Computed values

Within transition-state theory on r2SCAN+rVV10, the etch step (*Si)2(*SiF)SiF + HF(g) → (*Si)(*SiF)SiF2 + *SiH (HF breaking the Si-Si back bond; doped with P; P in place of a subsurface Si, two bonds from the site) on F-terminated Si(100)-(2×1) (one F per dimer atom) (in-plane cell area of 1.18 nm²) (remark: this method missed its lab check on barriers; a state is metallic, and so sensitive to the k-mesh; for very heavy doping, and the dopant's effect is uncertain by about 0.1 eV) is found to have a base-10 logarithm of the reaction rate in s⁻¹ per unoccupied site, starting from the gaseous reactant at 1 Torr and 25 °C of -15.8, a base-10 logarithm of the reaction rate in s⁻¹ per unoccupied site, starting from the gaseous reactant at 1 Torr and 250 °C of -7.7, a base-10 logarithm of the reaction rate in s⁻¹ per unoccupied site, starting from the gaseous reactant at 1 Torr and 600 °C of -3.3, a log10(k/s⁻¹) for barrier crossing from the adsorbed state at 25 °C of -13.5, a log10(k/s⁻¹) for barrier crossing from the adsorbed state at 250 °C of -2.4 and a log10(k/s⁻¹) for barrier crossing from the adsorbed state at 600 °C of 3.5. The reaction O-SiH(NMe2)2* + H2O → O-SiH(NMe2)(OH)* + HNMe2 (co-reactant's ligand exchange; following O-H* + SiH(NMe2)3 → O-SiH(NMe2)2* + HNMe2; the grafted Si is bonded to one O of the surface) on amorphous SiO2 with 4.1 OH per nm² (1.45 nm² cell) was studied in transition-state theory on RPBE//r2SCAN+rVV10 (remark: r2SCAN+rVV10 missed its lab check on barriers; a higher saddle may lie on the way; one patch of a glass that a learned potential made), where its log₁₀ of the rate of crossing the barrier from the gas, per free site, in s⁻¹, at p = 1 Torr and T = 100 °C equals -0.4, its log₁₀ of the rate of crossing the barrier from the gas, per free site, in s⁻¹, at p = 1 Torr and T = 200 °C equals 0.3, its log₁₀ of the rate of crossing the barrier from the gas, per free site, in s⁻¹, at p = 1 Torr and T = 300 °C equals 0.8 and its log₁₀ of the rate of crossing the barrier from the gas, per free site, in s⁻¹, at p = 1 Torr and T = 400 °C equals 1.2.